Relaxed structures from a DFT study of Na on Al's site at the threading edge (a-type) dislocation in AlN (P63mc)

They can include metastable forms and reference structures, such as a clean host or a free molecule. Learned potentials proposed many of the starting structures, and made any amorphous part.

The defect in the dipole's cell (Al339N340Na, net moment 2 μB), relaxed in r2SCAN:
680
Lattice="26.4386 0 -0.0002 1.6211 26.9622 -0.0001 0 0 9.9566" pbc="T T T"
Al 10.496 16.903 0.007
Al 20.937 19.048 -0.001
Al 23.445 19.024 0.004
Al 12.123 19.678 0.012
Al 20.386 21.892 0.011
Al 23.944 21.868 0.008
N 8.98 9.052 1.821
N 22.187 16.234 1.84
N 18.922 0.211 1.898
N 22.187 0.184 1.897
N 15.63 0.348 1.899
N 25.477 0.267 1.897
N 2.36 0.427 1.897
N 12.309 0.545 1.9
N 5.693 0.588 1.898
N 9.001 0.65 1.9
N 20.57 2.837 1.894
N 23.807 2.849 1.894
N 0.636 2.944 1.896
N 17.328 2.908 1.896
N 3.955 3.102 1.897
N 14.04 3.063 1.898
N 7.323 3.299 1.901
N 10.683 3.278 1.901
N 19.008 5.526 1.892
N 22.189 5.491 1.89
N 25.378 5.535 1.892
N 15.806 5.637 1.897
N 2.165 5.655 1.897
N 12.53 5.84 1.905
N 5.462 5.866 1.906
N 8.986 6.24 1.931
N 20.658 8.193 1.882
N 23.724 8.194 1.882
N 17.614 8.287 1.883
N 26.777 8.29 1.883
N 3.333 8.474 1.879
N 14.625 8.462 1.881
N 11.75 8.731 1.858
N 6.204 8.756 1.856
N 22.19 10.887 1.873
N 19.209 10.956 1.875
N 25.174 10.953 1.874
N 1.679 11.141 1.877
N 16.269 11.141 1.878
N 4.582 11.379 1.872
N 13.367 11.369 1.873
N 7.482 11.616 1.858
N 10.476 11.611 1.859
N 20.715 13.61 1.864
N 23.663 13.604 1.864
N 17.806 13.818 1.875
N 26.575 13.808 1.873
N 3.047 14.041 1.875
N 14.896 14.042 1.877
N 5.977 14.231 1.874
N 11.972 14.233 1.873
N 8.977 14.303 1.869
N 19.33 16.474 1.867
N 25.046 16.455 1.865
N 1.504 16.706 1.877
N 16.433 16.719 1.878
N 4.454 16.888 1.874
N 13.487 16.896 1.877
N 7.457 16.972 1.883
N 10.489 16.981 1.885
N 20.903 19.134 1.854
N 23.476 19.119 1.854
N 18.076 19.377 1.875
N 26.291 19.354 1.874
N 2.822 19.525 1.882
N 15.108 19.546 1.881
N 5.878 19.633 1.886
N 12.063 19.649 1.892
N 23.929 21.836 1.906
N 20.402 21.858 1.904
N 17.039 22.091 1.898
N 27.312 22.05 1.897
N 4.146 22.213 1.89
N 7.368 22.318 1.893
N 10.586 22.336 1.895
N 13.79 22.252 1.891
N 22.17 24.476 1.902
N 25.491 24.544 1.901
N 18.85 24.591 1.902
N 2.391 24.72 1.897
N 15.525 24.794 1.898
N 5.693 24.883 1.897
N 12.249 24.94 1.899
N 8.978 24.96 1.891
N 8.977 19.678 2.18
Al 22.187 20.664 2.373
Al 18.936 2.018 2.474
Al 22.189 1.989 2.474
Al 25.457 2.066 2.475
Al 2.324 2.219 2.476
Al 15.658 2.152 2.475
Al 5.666 2.393 2.475
Al 12.333 2.353 2.476
Al 8.999 2.466 2.475
Al 20.59 4.634 2.476
Al 23.792 4.645 2.476
Al 0.576 4.736 2.478
Al 17.384 4.706 2.477
Al 3.851 4.891 2.48
Al 14.134 4.857 2.48
Al 7.221 5.093 2.497
Al 10.79 5.069 2.502
Al 19.106 7.321 2.48
Al 22.191 7.286 2.478
Al 25.281 7.33 2.48
Al 1.907 7.446 2.482
Al 16.052 7.431 2.482
Al 4.9 7.631 2.484
Al 13.062 7.61 2.484
Al 7.717 7.934 2.493
Al 10.228 7.911 2.489
Al 20.681 9.982 2.478
Al 23.701 9.983 2.478
Al 17.685 10.081 2.479
Al 26.702 10.084 2.479
Al 3.212 10.272 2.478
Al 14.74 10.262 2.478
Al 6.111 10.529 2.474
Al 11.839 10.51 2.474
Al 8.977 10.751 2.473
Al 19.208 12.738 2.476
Al 22.188 12.663 2.474
Al 25.171 12.735 2.476
Al 1.661 12.938 2.475
Al 16.285 12.939 2.476
Al 4.569 13.166 2.477
Al 13.377 13.158 2.477
Al 7.492 13.366 2.479
Al 10.457 13.362 2.479
Al 20.702 15.372 2.472
Al 23.671 15.365 2.472
Al 17.812 15.61 2.474
Al 26.567 15.598 2.474
Al 3.034 15.835 2.474
Al 14.909 15.837 2.476
Al 5.972 16.006 2.476
Al 11.973 16.005 2.48
Al 8.968 16.073 2.48
Al 22.185 17.963 2.452
Al 24.954 18.236 2.467
Al 19.42 18.261 2.466
Al 1.393 18.499 2.477
Al 16.541 18.515 2.477
Al 4.378 18.675 2.472
Al 7.394 18.74 2.499
Al 10.551 18.744 2.521
Al 13.565 18.682 2.478
Al 18.633 21.116 2.451
Al 25.715 21.085 2.45
Al 2.567 21.298 2.467
Al 15.36 21.324 2.469
Al 5.786 21.421 2.466
Al 12.16 21.446 2.473
Al 8.977 21.526 2.491
Al 23.843 23.638 2.464
Al 20.491 23.659 2.463
Al 27.206 23.835 2.47
Al 17.14 23.883 2.47
Al 4.081 23.999 2.472
Al 13.851 24.045 2.473
Al 7.349 24.111 2.468
Al 10.606 24.131 2.47
Al 22.171 26.296 2.471
Al 18.875 26.402 2.471
Al 25.467 26.352 2.472
Al 2.353 26.512 2.473
Al 15.554 26.597 2.473
Al 5.676 26.676 2.474
Al 12.257 26.741 2.474
Al 8.977 26.761 2.47
N 7.687 7.84 4.344
N 10.261 7.825 4.343
N 8.976 10.723 4.33
N 20.689 15.342 4.347
N 23.682 15.336 4.346
N 22.184 17.904 4.31
N 19.416 18.226 4.346
N 24.959 18.199 4.345
N 18.935 2.037 4.385
N 22.19 2.009 4.384
N 25.459 2.091 4.384
N 2.326 2.249 4.386
N 15.654 2.175 4.387
N 5.67 2.422 4.39
N 12.326 2.378 4.391
N 8.999 2.491 4.391
N 20.592 4.646 4.38
N 17.387 4.718 4.382
N 23.791 4.66 4.379
N 0.573 4.754 4.381
N 3.846 4.913 4.386
N 14.137 4.875 4.387
N 7.234 5.125 4.394
N 10.77 5.105 4.394
N 19.11 7.318 4.371
N 22.191 7.286 4.371
N 25.277 7.329 4.371
N 1.892 7.438 4.369
N 16.066 7.421 4.37
N 4.868 7.606 4.363
N 13.093 7.585 4.364
N 20.678 9.972 4.365
N 23.702 9.974 4.365
N 17.679 10.065 4.367
N 26.707 10.069 4.366
N 14.735 10.241 4.367
N 3.217 10.252 4.366
N 6.115 10.501 4.355
N 11.836 10.483 4.356
N 22.187 12.647 4.358
N 19.195 12.718 4.36
N 25.184 12.715 4.36
N 1.675 12.916 4.364
N 16.27 12.917 4.366
N 4.584 13.146 4.363
N 13.363 13.139 4.365
N 7.5 13.349 4.354
N 10.451 13.345 4.355
N 17.799 15.587 4.361
N 26.579 15.574 4.36
N 3.044 15.816 4.366
N 14.898 15.819 4.368
N 5.984 15.998 4.361
N 11.963 15.997 4.363
N 8.975 16.063 4.359
N 1.388 18.483 4.369
N 16.545 18.498 4.37
N 4.381 18.668 4.368
N 13.561 18.674 4.37
N 7.43 18.759 4.398
N 10.522 18.761 4.413
N 22.177 20.719 4.42
N 18.643 21.121 4.394
N 25.699 21.092 4.395
N 2.556 21.307 4.386
N 15.37 21.328 4.386
N 5.78 21.432 4.374
N 12.17 21.445 4.376
N 8.979 21.491 4.403
N 20.489 23.685 4.39
N 23.842 23.662 4.39
N 17.138 23.904 4.387
N 27.205 23.86 4.387
N 4.082 24.024 4.384
N 7.355 24.127 4.378
N 10.604 24.142 4.379
N 13.85 24.062 4.385
N 22.17 26.316 4.389
N 18.87 26.426 4.388
N 25.468 26.377 4.387
N 2.356 26.543 4.386
N 15.548 26.622 4.388
N 5.681 26.705 4.387
N 8.979 26.786 4.386
N 12.253 26.763 4.387
Al 12.541 5.846 4.94
Al 5.447 5.875 4.939
Al 8.978 6.296 4.862
Al 8.979 8.993 4.942
Al 18.92 0.234 4.962
Al 22.189 0.207 4.962
Al 25.482 0.295 4.962
Al 15.624 0.374 4.962
Al 2.366 0.456 4.963
Al 5.696 0.614 4.961
Al 12.302 0.568 4.961
Al 8.998 0.671 4.96
Al 17.327 2.928 4.961
Al 20.571 2.854 4.962
Al 23.809 2.87 4.962
Al 0.638 2.968 4.961
Al 3.955 3.129 4.959
Al 14.038 3.086 4.959
Al 7.323 3.325 4.953
Al 10.68 3.305 4.953
Al 19.013 5.534 4.961
Al 22.19 5.502 4.962
Al 25.375 5.547 4.96
Al 15.815 5.645 4.957
Al 2.155 5.666 4.956
Al 20.659 8.19 4.965
Al 23.724 8.192 4.964
Al 17.617 8.278 4.965
Al 26.774 8.284 4.964
Al 14.632 8.445 4.965
Al 3.326 8.459 4.965
Al 6.208 8.72 4.956
Al 11.747 8.696 4.956
Al 19.202 10.941 4.966
Al 22.19 10.876 4.966
Al 25.181 10.94 4.966
Al 1.688 11.123 4.965
Al 16.26 11.12 4.965
Al 13.355 11.345 4.964
Al 4.594 11.358 4.964
Al 7.491 11.589 4.962
Al 10.464 11.582 4.962
Al 20.707 13.589 4.966
Al 23.671 13.584 4.966
Al 17.793 13.795 4.964
Al 26.589 13.786 4.964
Al 3.061 14.02 4.965
Al 14.883 14.019 4.965
Al 5.989 14.218 4.965
Al 11.959 14.213 4.966
Al 8.975 14.287 4.967
Al 22.188 16.203 4.961
Al 19.328 16.445 4.962
Al 25.052 16.425 4.963
Al 1.511 16.685 4.967
Al 16.43 16.696 4.967
Al 4.46 16.875 4.97
Al 13.484 16.879 4.97
Al 7.46 16.96 4.968
Al 10.485 16.955 4.968
Al 20.938 19.047 4.977
Al 23.448 19.023 4.982
Al 26.262 19.327 4.973
Al 18.109 19.35 4.973
Al 2.814 19.514 4.971
Al 15.124 19.534 4.971
Al 5.867 19.64 4.97
Al 8.968 19.686 4.975
Al 12.081 19.655 4.968
Al 20.385 21.892 4.99
Al 23.944 21.867 4.987
Al 17.043 22.109 4.968
Al 27.31 22.071 4.969
Al 4.144 22.23 4.967
Al 7.358 22.332 4.966
Al 10.592 22.347 4.966
Al 13.794 22.266 4.967
Al 22.17 24.499 4.964
Al 18.844 24.617 4.964
Al 25.497 24.572 4.964
Al 2.396 24.748 4.965
Al 15.52 24.818 4.964
Al 5.701 24.905 4.963
Al 8.977 24.98 4.965
Al 12.239 24.957 4.963
N 11.75 8.731 6.836
N 6.204 8.757 6.834
N 8.98 9.052 6.799
N 4.582 11.38 6.849
N 7.482 11.617 6.836
N 10.476 11.611 6.837
N 20.715 13.61 6.842
N 23.663 13.604 6.842
N 5.978 14.235 6.847
N 11.972 14.234 6.849
N 8.977 14.302 6.85
N 22.188 16.234 6.819
N 19.331 16.474 6.845
N 25.047 16.455 6.843
N 7.463 16.965 6.841
N 10.487 16.966 6.844
N 20.904 19.134 6.832
N 23.476 19.118 6.832
N 5.874 19.64 6.848
N 12.076 19.656 6.849
N 18.922 0.211 6.876
N 22.187 0.184 6.876
N 15.63 0.348 6.877
N 25.477 0.267 6.875
N 2.361 0.426 6.874
N 12.308 0.544 6.877
N 5.694 0.588 6.877
N 9 0.65 6.878
N 20.57 2.837 6.872
N 23.807 2.849 6.872
N 0.636 2.943 6.874
N 17.328 2.908 6.874
N 3.955 3.102 6.876
N 14.04 3.063 6.876
N 7.323 3.299 6.879
N 10.683 3.278 6.879
N 19.008 5.526 6.87
N 22.189 5.491 6.868
N 25.379 5.535 6.87
N 15.806 5.637 6.875
N 2.165 5.655 6.875
N 12.53 5.839 6.883
N 5.462 5.867 6.884
N 8.985 6.24 6.909
N 20.658 8.193 6.86
N 23.724 8.194 6.86
N 17.614 8.287 6.861
N 26.777 8.29 6.861
N 3.333 8.474 6.858
N 14.625 8.462 6.859
N 22.19 10.887 6.851
N 19.209 10.956 6.853
N 25.174 10.953 6.853
N 1.679 11.142 6.855
N 16.27 11.141 6.856
N 13.367 11.369 6.851
N 17.806 13.818 6.853
N 26.575 13.808 6.852
N 3.047 14.041 6.854
N 14.897 14.042 6.856
N 1.505 16.706 6.855
N 16.433 16.718 6.856
N 4.457 16.89 6.858
N 13.487 16.897 6.859
N 18.077 19.377 6.853
N 26.293 19.353 6.852
N 2.827 19.523 6.857
N 15.109 19.544 6.859
N 8.973 19.685 6.894
N 23.929 21.836 6.884
N 20.402 21.858 6.882
N 27.313 22.05 6.875
N 17.04 22.091 6.876
N 4.146 22.213 6.871
N 7.357 22.317 6.854
N 10.599 22.334 6.853
N 13.792 22.252 6.872
N 22.17 24.476 6.88
N 25.491 24.544 6.879
N 18.85 24.591 6.88
N 2.392 24.72 6.874
N 15.525 24.795 6.875
N 5.697 24.882 6.87
N 12.246 24.938 6.871
N 8.978 24.957 6.876
Al 22.187 20.664 7.35
Al 20.702 15.372 7.45
Al 22.186 17.963 7.431
Al 24.955 18.236 7.445
Al 19.42 18.261 7.444
Al 10.523 18.762 7.389
Al 18.633 21.116 7.428
Al 25.715 21.085 7.428
Al 2.568 21.295 7.445
Al 15.361 21.323 7.445
Al 12.16 21.442 7.448
Al 23.843 23.638 7.442
Al 20.491 23.659 7.441
Al 27.207 23.834 7.448
Al 17.139 23.883 7.447
Al 4.083 23.999 7.449
Al 13.85 24.046 7.448
Al 22.171 26.296 7.449
Al 18.875 26.402 7.449
Al 25.467 26.352 7.45
Al 18.936 2.018 7.452
Al 22.189 1.989 7.452
Al 25.457 2.066 7.453
Al 2.324 2.219 7.454
Al 15.658 2.152 7.453
Al 5.666 2.392 7.454
Al 12.333 2.352 7.454
Al 8.999 2.466 7.454
Al 20.591 4.634 7.454
Al 23.792 4.645 7.455
Al 0.577 4.736 7.456
Al 17.384 4.706 7.455
Al 3.851 4.891 7.458
Al 14.134 4.857 7.458
Al 7.221 5.093 7.476
Al 10.79 5.069 7.48
Al 19.106 7.321 7.458
Al 22.191 7.286 7.457
Al 25.281 7.329 7.458
Al 1.907 7.446 7.46
Al 16.052 7.431 7.46
Al 4.9 7.631 7.462
Al 13.062 7.61 7.462
Al 7.717 7.934 7.47
Al 10.228 7.911 7.467
Al 20.681 9.982 7.456
Al 23.701 9.983 7.456
Al 17.685 10.081 7.457
Al 26.702 10.084 7.457
Al 3.212 10.272 7.456
Al 14.74 10.262 7.456
Al 6.111 10.53 7.452
Al 11.839 10.51 7.452
Al 8.976 10.751 7.45
Al 19.209 12.738 7.454
Al 22.188 12.663 7.452
Al 25.171 12.735 7.454
Al 1.661 12.938 7.454
Al 16.286 12.939 7.454
Al 4.571 13.168 7.453
Al 13.376 13.159 7.453
Al 7.49 13.367 7.455
Al 10.458 13.362 7.455
Al 23.672 15.365 7.45
Al 17.812 15.61 7.452
Al 26.568 15.598 7.452
Al 3.035 15.836 7.455
Al 14.909 15.838 7.455
Al 5.98 16.011 7.46
Al 11.967 16.008 7.455
Al 8.97 16.075 7.456
Al 1.396 18.5 7.454
Al 16.54 18.515 7.452
Al 4.387 18.679 7.459
Al 13.558 18.686 7.451
Al 7.42 18.752 7.454
Al 5.789 21.419 7.451
Al 8.979 21.506 7.46
Al 7.35 24.102 7.457
Al 10.606 24.122 7.457
Al 2.354 26.512 7.451
Al 15.554 26.598 7.45
Al 5.677 26.674 7.451
Al 12.257 26.739 7.451
Al 8.977 26.76 7.453
N 19.11 7.318 9.35
N 22.191 7.286 9.35
N 25.276 7.329 9.349
N 1.891 7.437 9.347
N 16.066 7.42 9.348
N 4.867 7.605 9.341
N 13.094 7.584 9.343
N 7.687 7.838 9.321
N 10.262 7.824 9.321
N 20.678 9.972 9.344
N 23.702 9.974 9.343
N 17.679 10.065 9.345
N 26.706 10.069 9.344
N 3.215 10.249 9.344
N 14.736 10.239 9.345
N 6.114 10.498 9.333
N 11.837 10.481 9.335
N 8.976 10.719 9.308
N 22.187 12.647 9.336
N 19.195 12.718 9.339
N 25.183 12.715 9.338
N 1.673 12.915 9.343
N 16.272 12.916 9.344
N 4.577 13.135 9.34
N 13.367 13.131 9.342
N 7.497 13.339 9.331
N 10.451 13.338 9.333
N 20.689 15.342 9.325
N 23.68 15.336 9.325
N 17.801 15.586 9.34
N 26.577 15.574 9.339
N 3.037 15.814 9.344
N 14.902 15.817 9.346
N 5.966 15.957 9.344
N 11.976 15.969 9.343
N 8.971 16.054 9.346
N 22.182 17.904 9.288
N 19.416 18.225 9.324
N 24.954 18.199 9.323
N 1.377 18.484 9.346
N 16.549 18.497 9.347
N 7.241 18.625 9.286
N 10.769 18.611 9.258
N 13.581 18.674 9.35
N 8.989 21.756 9.292
N 18.935 2.037 9.363
N 22.189 2.009 9.362
N 25.458 2.091 9.362
N 15.655 2.177 9.365
N 2.323 2.253 9.364
N 5.67 2.424 9.369
N 12.33 2.384 9.369
N 8.999 2.494 9.37
N 20.592 4.646 9.358
N 17.388 4.719 9.36
N 23.791 4.66 9.358
N 0.572 4.755 9.359
N 3.846 4.913 9.365
N 14.138 4.877 9.365
N 7.234 5.125 9.373
N 10.77 5.105 9.372
N 4.345 18.67 9.353
N 22.176 20.719 9.399
N 18.644 21.121 9.372
N 25.697 21.093 9.373
N 2.552 21.31 9.365
N 15.373 21.331 9.364
N 5.784 21.433 9.363
N 12.17 21.455 9.363
N 20.489 23.685 9.368
N 23.842 23.663 9.368
N 17.14 23.906 9.365
N 27.203 23.862 9.365
N 4.077 24.027 9.363
N 13.857 24.07 9.362
N 7.327 24.167 9.364
N 10.636 24.19 9.363
N 22.17 26.316 9.367
N 18.871 26.426 9.366
N 25.468 26.377 9.365
N 2.354 26.545 9.364
N 15.551 26.626 9.366
N 5.672 26.717 9.364
N 8.979 26.794 9.365
N 12.263 26.778 9.365
Al 8.979 6.294 9.84
Al 18.92 0.235 9.94
Al 22.189 0.208 9.94
Al 25.48 0.296 9.94
Al 15.626 0.375 9.94
Al 2.361 0.462 9.941
Al 5.694 0.615 9.938
Al 12.307 0.576 9.939
Al 9 0.673 9.937
Al 17.328 2.928 9.94
Al 20.571 2.855 9.94
Al 23.808 2.87 9.94
Al 0.636 2.97 9.939
Al 3.954 3.129 9.937
Al 14.04 3.088 9.937
Al 7.322 3.324 9.931
Al 10.681 3.306 9.931
Al 19.013 5.534 9.939
Al 22.19 5.502 9.94
Al 25.374 5.547 9.939
Al 15.816 5.645 9.935
Al 2.154 5.666 9.934
Al 12.541 5.846 9.918
Al 5.447 5.874 9.917
Al 20.659 8.19 9.943
Al 23.723 8.192 9.943
Al 17.617 8.278 9.943
Al 26.773 8.284 9.943
Al 14.632 8.444 9.943
Al 3.325 8.457 9.943
Al 6.208 8.718 9.934
Al 11.747 8.694 9.934
Al 8.979 8.991 9.92
Al 19.202 10.941 9.945
Al 22.19 10.876 9.944
Al 25.181 10.94 9.944
Al 1.687 11.122 9.943
Al 16.261 11.12 9.943
Al 13.357 11.34 9.942
Al 4.591 11.352 9.942
Al 7.491 11.582 9.94
Al 10.463 11.576 9.94
Al 20.708 13.589 9.944
Al 23.67 13.584 9.944
Al 17.794 13.795 9.942
Al 26.588 13.786 9.942
Al 3.06 14.018 9.942
Al 14.885 14.017 9.943
Al 5.982 14.197 9.946
Al 11.963 14.193 9.947
Al 8.971 14.276 9.942
Al 22.187 16.203 9.939
Al 19.328 16.445 9.94
Al 25.05 16.425 9.941
Al 1.508 16.686 9.944
Al 16.431 16.695 9.945
Al 4.459 16.873 9.94
Al 7.433 16.939 9.945
Al 13.487 16.874 9.946
Al 5.858 19.625 9.945
Na 8.999 19.694 9.915
Al 17.046 22.112 9.947
Al 27.308 22.073 9.947
Al 4.146 22.231 9.942
Al 13.798 22.276 9.943
Al 7.373 22.359 9.936
Al 10.583 22.39 9.937
Al 22.17 24.5 9.942
Al 18.845 24.618 9.942
Al 25.496 24.572 9.943
Al 2.393 24.749 9.943
Al 15.525 24.822 9.942
Al 5.688 24.919 9.944
Al 8.978 24.981 9.932
Al 12.255 24.977 9.943
Al 26.255 19.328 9.952
Al 18.112 19.352 9.951
Al 2.796 19.519 9.952
Al 15.14 19.541 9.952
